rhombohedral NaAlS$_2$ [R-3m]
functional: r2SCAN
magnetic moment: 0.00 μB/atom